Simulation summary

[transition-state theory on HSE06-D3(BJ)//r2SCAN+rVV10] amorphous SiO2 with 4.1 OH per 100 Å² of surface, MoO2Cl2 adsorbed on a full inhibitor layer of butyltrihydroxysilane (bound by Si(nBu)(OH)3 + H* → SiC4H11O2* + H2O; 2.8 per nm²), 1.45 nm² supercell, gas pressure 10 Pa (remark: not checked against measurements; one patch of a glass that a learned potential made; the slab has a lower form; with estimated vibrations): log10 of the equilibrium fractional coverage by the intact molecule at 400 °C, ignoring reactions = -6.6